MACE-MPA-0 (machine-learned potential) run on BaIrGeO6 in P312 finished: isotropic shear modulus μ (Hill approximation) = 30.77 GPa, E_VRH = 82.51 GPa, C11 = 156.7 GPa, C12 = 83.47 GPa, C13 = 54.00 GPa, C33 = 107.3 GPa
PET-OMat-S (machine-learned potential) run on Co3Fe in Pmmn finished: isotropic shear modulus μ (Hill approximation) = 71.85 GPa, E_VRH = 184.4 GPa, highest Γ-point phonon frequency of the simulation cell = 276.5 cm⁻¹, Poisson's ratio (Voigt–Reuss–Hill average) = 0.283, polycrystalline P-wave velocity = 5.205 km/s, polycrystalline shear wave velocity = 2.862 km/s
MACE-MPA-0 (machine-learned potential) run on Fe3Pt2Mn3 in R-3m (remark: not the ground state) finished: isotropic shear modulus μ (Hill approximation) = 33.94 GPa, E_VRH = 95.36 GPa, C11 = 273.4 GPa, C12 = 130.1 GPa, C13 = 91.96 GPa, C33 = 329.0 GPa
SevenNet-0+D3(BJ) (machine-learned potential) run on CdBa2Se2F2 in P-4m2 finished: isotropic shear modulus μ (Hill approximation) = 19.78 GPa, E_VRH = 51.72 GPa, C11 = 81.89 GPa, C12 = 26.70 GPa, C13 = 35.44 GPa, C33 = 50.68 GPa
GGA-PBEsol run on IrAsTe in Pmn21 finished: isotropic shear modulus μ (Hill approximation) = 82.59 GPa, E_VRH = 209.0 GPa, Poisson's ratio (Voigt–Reuss–Hill average) = 0.265, polycrystalline P-wave velocity = 4.907 km/s, polycrystalline shear wave velocity = 2.774 km/s, elastic-constant Debye temperature TD = 336.4 K
optB88-vdW run on CdI2-type HfS2 finished: isotropic shear modulus μ (Hill approximation) = 27.25 GPa, E_VRH = 66.91 GPa, C11 = 147.7 GPa, C12 = 28.46 GPa, C13 = 10.75 GPa
GGA-PBEsol run on Sr3GeO5 in P-43m finished: isotropic shear modulus μ (Hill approximation) = 33.57 GPa, E_VRH = 89.51 GPa, C11 = 116.5 GPa, C12 = 76.01 GPa, C44 = 47.09 GPa
PET-OMat-S (machine-learned potential) run on AlCo3Sc2 in P63/mmc, on the lattice of Sc2Co3In (remark: doubtful: it relaxed to a cell whose proportions differ from the given one's by over 8%) finished: isotropic shear modulus μ (Hill approximation) = 34.04 GPa, E_VRH = 89.87 GPa, C11 = 150.6 GPa, C12 = 67.94 GPa, C13 = 49.10 GPa, C33 = 123.8 GPa
PET-OMAD-S (machine-learned potential) run on W5Nb4 in P-3m1 finished: isotropic shear modulus μ (Hill approximation) = 75.48 GPa, E_VRH = 203.5 GPa, C11 = 322.4 GPa, C12 = 174.1 GPa, C13 = 174.8 GPa, C33 = 320.4 GPa
MACE-MPA-0 (machine-learned potential) run on NiWSc in Imma finished: isotropic shear modulus μ (Hill approximation) = 63.78 GPa, E_VRH = 167.6 GPa, Poisson's ratio (Voigt–Reuss–Hill average) = 0.313, polycrystalline P-wave velocity = 4.899 km/s, polycrystalline shear wave velocity = 2.554 km/s, elastic-constant Debye temperature TD = 335.7 K
PET-OMAD-S (machine-learned potential) run on AlCuZr in P-62m finished: isotropic shear modulus μ (Hill approximation) = 66.24 GPa, E_VRH = 167.2 GPa, C11 = 194.9 GPa, C12 = 67.05 GPa, C13 = 91.41 GPa, C33 = 166.6 GPa
MACE-MPA-0 (machine-learned potential) run on Al2PAs in Pmn21 finished: isotropic shear modulus μ (Hill approximation) = 36.91 GPa, E_VRH = 97.02 GPa, Poisson's ratio (Voigt–Reuss–Hill average) = 0.314, empirically predicted hardness HV = 5.573 GPa, polycrystalline P-wave velocity = 6.737 km/s, polycrystalline shear wave velocity = 3.506 km/s